Calculated properties

According to HSE06-D3(BJ)//r2SCAN+rVV10, the reaction [C3H7O]* + HfCl4 → Cl* + [C3H7O]HfCl3 at a full inhibitor layer of isopropanol (bound by iPrOH + OH* → C3H7O* + H2O; 5.0 per nm²) on amorphous HfO2 with 6.7 OH per nm² (1.19 nm² cell) (remark: not checked against measurements; one patch of a glass that a learned potential made; other bonds change too) has a reaction energy before product desorption, relative to the separated reactants of -0.79 eV and a ΔE, separated reactants → separated products of 0.08 eV.
At the transition-state theory on optB88-vdW//r2SCAN+rVV10 level, the reaction Ru(chd)(CO)2* + H2 → RuH(CO)2(chd·H)* (and then RuC8H10O2 leaves to the gas) on β-Si3N4(0001) with 6.0 OH and 6.0 NH per nm², carrying the product of Ru(chd)(CO)3 → Ru(chd)(CO)2* + CO (in-plane cell area 1.50 nm², pressure of the gas 10 Pa) (remark: not checked against measurements; a higher saddle may lie on the way; a lower path may exist; an unconfirmed saddle; the adsorbed and transition states count from slightly different forms of the surface; the reference surface relaxed to a lower form; the saddle may be that of another motion; the slab has a lower form; with estimated vibrations) shows a log10 k_fwd (k_fwd in s⁻¹, adsorbed reactant) at 250 °C of 1.4.
According to transition-state theory on rev-vdW-DF2//r2SCAN+rVV10, the reaction O-H* + GaCl3 → O-GaCl2* + HCl on amorphous Al₂O₃ with 7.2×10¹⁴ OH/cm² (in-plane cell area 1.11 nm², pressure of the gas 10 Pa) (remark: this method missed its lab check on sticking probabilities; one patch of a glass that a learned potential made; other bonds change too; the saddle covers only part of the step; the slab has a lower form) has a log10 of the reverse rate constant in s⁻¹ at 250 °C of 9.3 and a log10 of the reaction probability at 250 °C of -0.2.
At the RPBE//r2SCAN+rVV10 level, the reaction N-H* + MoOCl4 → N-MoOCl3* + HCl on NH-functionalized TiN(111) with all sites of the next N plane taken by NH (slab cell with a surface area of 0.93 nm²) (remark: not checked against measurements; the path was followed in a higher electronic state) shows a reaction energy before product desorption, relative to the separated reactants of 0.22 eV and a desorption energy of the gaseous by-product of 0.04 eV.
According to transition-state theory on r2SCAN+rVV10, bis(ethylcyclopentadienyl)ruthenium adsorbed on a full inhibitor layer of butyl(dimethylamino)dimethylsilane (bound by SiMe2(nBu)(NMe2) → SiC8H20N* + ½ H2; 1.9 per nm²) on bare Ru(0001) (1.57 nm² cell) (remark: not checked against measurements; with estimated vibrations) has an Arrhenius activation energy for molecular desorption (250 °C) of 0.68 eV, a log10 of the attempt frequency for molecular desorption in s⁻¹ at 250 °C of 18.2, a 150 °C rate constant for desorption as the intact molecule, as log10(k/s⁻¹) of 10.1, a 250 °C rate constant for desorption as the intact molecule, as log10(k/s⁻¹) of 11.7 and a 350 °C rate constant for desorption as the intact molecule, as log10(k/s⁻¹) of 12.7.
According to transition-state theory on optB88-vdW//r2SCAN+rVV10, the reaction CCTBA → Co2(CO)5(C6H10)* + CO* (CCTBA = dicobalt hexacarbonyl tert-butylacetylene) at a full inhibitor layer of aniline (bound by aniline → C6H6N* + ½ H2; 5.4 per nm²) on bare Cu(111) (1.48 nm² cell, gas at 10 Pa) (remark: not checked against measurements; a product has no bond to the surface, and might desorb; a structure isn't fully relaxed; a surface atom is drawn up, over an unknown barrier; from a constrained structure, not a true saddle; its electronic state is in doubt; the product can fall back, so it assumes a further step that takes 1 s; with estimated vibrations) has a log10 of the net rate per site in s⁻¹ at 150 °C, for this reaction in the absence of competing ones of -24.3, a log10 of the net rate per site in s⁻¹ at 250 °C, for this reaction in the absence of competing ones of -22.3 and a log10 of the net rate per site in s⁻¹ at 350 °C, for this reaction in the absence of competing ones of -20.8.
According to transition-state theory on optB88-vdW//r2SCAN+rVV10, the reaction MoCl5 → MoCl4* + Cl* at a full inhibitor layer of aniline (bound by aniline → C6H6N* + ½ H2; 3.9 per nm²), less one molecule per cell, on Mo(110), with half a layer of O in threefold hollows (2×1) (1.82 nm² cell, gas at 10 Pa) (remark: not checked against measurements; the adsorbed precursor is ionized, so this holds only at about one per cell; with estimated vibrations) has a log10 of the one-way (forward) rate per site in s⁻¹ at 400 °C, with no reverse reaction of 4.1.
At the transition-state theory on HSE06-D3(BJ)//r2SCAN+rVV10 level, the reaction N-H* + MoCl5 → N-MoCl4* + HCl on a-Si₂N₂O with mixed termination (1.7 NH₂ + 3.4 OH + 3.4 NH per nm²) (in-plane cell area 1.18 nm², pressure of the gas 10 Pa) (remark: r2SCAN+rVV10 missed its lab check on sticking probabilities; includes a surface proton's move; its edge-sharing tetrahedra may be unusually reactive; one patch of a glass that a learned potential made; the slab has a lower form; with estimated vibrations) shows an E_a(from adsorbed state, 250 °C) in the Arrhenius rate law of 0.92 eV and a log10 k_fwd (k_fwd in s⁻¹, adsorbed reactant) at 250 °C of 4.0.